Crystal & System & Method & Remark & Result \\
\hline
gas-phase reaction NbCl5(OH2) → NbCl5 + H2O & - & r2SCAN-D4//PBE0-D3(BJ) & not checked against measurements & bond dissociation enthalpy (BDE) at 298 K 63.3 kJ/mol \\
gas-phase reaction SnH3(OtBu) → SnH3 + OtBu & - & ωB97M(2)//PBE0-D3(BJ) & not checked against measurements & bond dissociation enthalpy (BDE) at 298 K 333.5 kJ/mol \\
gas-phase reaction MoCl(OiPr)4 → Mo(OiPr)4 + Cl & - & ωB97M-V//PBE0-D3(BJ) & a ground state's spin is unsure & bond dissociation enthalpy (BDE) at 298 K 323.8 kJ/mol; ΔG_r at 298 K and 1 bar 280 kJ/mol; ΔG_r at 500 K and 1 bar 250 kJ/mol; ΔG_r at 700 K and 1 bar 221 kJ/mol \\
the gas-phase reaction GeH2(py) → GeH2 + pyridine & py: pyridine & PBE0-D3(BJ) & not checked against measurements & bond dissociation enthalpy (BDE) at 298 K 111.4 kJ/mol; reaction entropy at a temperature of 298 K and a pressure of 1 bar 136 J/(mol K) \\
gas-phase reaction MoO2Cl2(NMe3) → MoO2Cl2 + NMe3 & - & ωB97M(2)//PBE0-D3(BJ) & this method missed its lab check & bond dissociation enthalpy (BDE) at 298 K 92.2 kJ/mol \\
the gas-phase reaction WOF4(PMe3) → WOF4 + PMe3 & - & r2SCAN-D4//PBE0-D3(BJ) & this method missed its lab check & bond dissociation enthalpy (BDE) at 298 K 92.6 kJ/mol \\
gas-phase reaction SeH(iPr) → SeH + iPr & - & r2SCAN-D4//PBE0-D3(BJ) & - & bond dissociation enthalpy (BDE) at 298 K 234.0 kJ/mol \\
gas-phase reaction InH2 → InH + H & - & PBE0-D3(BJ) & not checked against measurements & bond dissociation enthalpy (BDE) at 298 K 144.1 kJ/mol; reaction entropy at a temperature of 298 K and a pressure of 1 bar 88 J/(mol K) \\
gas-phase reaction Li(thd) → Li + thd & thd: 2,2,6,6-tetramethyl-3,5-heptanedionato & CCSD(T)//PBE0-D3(BJ) & not checked against measurements & bond dissociation enthalpy (BDE) at 298 K 490.2 kJ/mol \\
gas-phase reaction TaCl2(NH2)3 → TaCl2(NH2)2 + NH2 & - & ωB97M(2)//PBE0-D3(BJ) & not checked against measurements & bond dissociation enthalpy (BDE) at 298 K 360.1 kJ/mol \\
gas-phase reaction Zr(NMe2)3(NiPr2) → Zr(NMe2)3 + NiPr2 & - & PBE0-D3(BJ) & not checked against measurements & bond dissociation enthalpy (BDE) at 298 K 354.3 kJ/mol; reaction entropy at a temperature of 298 K and a pressure of 1 bar 202 J/(mol K) \\
the gas-phase reaction CuCp → Cu + Cp & - & ωB97M-V//PBE0-D3(BJ) & not checked against measurements & bond dissociation enthalpy (BDE) at 298 K 235.2 kJ/mol; ΔG_r at 298 K and 1 bar 191 kJ/mol; ΔG_r at 500 K and 1 bar 161 kJ/mol; ΔG_r at 700 K and 1 bar 132 kJ/mol \\
gas-phase reaction WO3 → WO2 + O & - & ωB97M(2)//PBE0-D3(BJ) & not checked against measurements & bond dissociation enthalpy (BDE) at 298 K 594.5 kJ/mol \\
the gas-phase reaction PbH3 → PbH2 + H & - & r2SCAN-D4//PBE0-D3(BJ) & - & bond dissociation enthalpy (BDE) at 298 K 145.1 kJ/mol \\
gas-phase reaction YCp2(NCO) → YCp2 + NCO & - & r2SCAN-D4//PBE0-D3(BJ) & not checked against measurements & bond dissociation enthalpy (BDE) at 298 K 518.5 kJ/mol \\
gas-phase reaction W(O)Et4 → W(O)Et3 + Et & - & r2SCAN-D4//PBE0-D3(BJ) & - & bond dissociation enthalpy (BDE) at 298 K 168.3 kJ/mol \\
the gas-phase reaction Ta(NEt)Br3 → Ta(NEt)Br2 + Br & - & ωB97M(2)//PBE0-D3(BJ) & - & bond dissociation enthalpy (BDE) at 298 K 412.8 kJ/mol \\
gas-phase reaction GeMe3(NCO) → GeMe3 + NCO & - & ωB97M-V//PBE0-D3(BJ) & not checked against measurements & bond dissociation enthalpy (BDE) at 298 K 438.1 kJ/mol; ΔG_r at 298 K and 1 bar 392 kJ/mol; ΔG_r at 500 K and 1 bar 360 kJ/mol; ΔG_r at 700 K and 1 bar 327 kJ/mol \\
gas-phase reaction Ge(dmap)2 → Ge(dmap) + dmap & dmap: 1-dimethylamino-2-propoxo & PBE0-D3(BJ) & not checked against measurements & bond dissociation enthalpy (BDE) at 298 K 372.8 kJ/mol; reaction entropy at a temperature of 298 K and a pressure of 1 bar 226 J/(mol K) \\
gas-phase reaction B(SiMe3)3 → B(SiMe3)2 + SiMe3 & - & PBE0-D3(BJ) & not checked against measurements & bond dissociation enthalpy (BDE) at 298 K 338.5 kJ/mol; reaction entropy at a temperature of 298 K and a pressure of 1 bar 215 J/(mol K) \\
gas-phase reaction Al(NMe2)2(OiPr) → Al(NMe2)(OiPr) + NMe2 & - & ωB97M(2)//PBE0-D3(BJ) & not checked against measurements & bond dissociation enthalpy (BDE) at 298 K 383.0 kJ/mol \\
the gas-phase reaction GaF3(NH2Me) → GaF3 + MeNH2 & - & ωB97M(2)//PBE0-D3(BJ) & this method missed its lab check & bond dissociation enthalpy (BDE) at 298 K 168.3 kJ/mol \\
gas-phase reaction CuMe → Cu + Me & - & PBE0-D3(BJ) & - & bond dissociation enthalpy (BDE) at 298 K 229.2 kJ/mol; reaction entropy at a temperature of 298 K and a pressure of 1 bar 116 J/(mol K) \\
the gas-phase reaction BCl2(OtBu) → BCl2 + OtBu & - & ωB97M(2)//PBE0-D3(BJ) & not checked against measurements & bond dissociation enthalpy (BDE) at 298 K 570.9 kJ/mol \\